monoclinic Ni-Sn compound Ni₃Sn₄ in C2/m by r2SCAN => real relative permittivity (n² − k²) at 633 nm -1.3, ε″(633 nm) 22
monoclinic lanthanum nickel gallium oxide (La₂NiGaO₆) in C2/m by r²SCAN+U => electron mass in a direction 12° away from the perpendicular to the b–c plane 1.0 m₀, electron effective mass along [010] 1.6 m₀, me* (12° from [001]) 7.3 m₀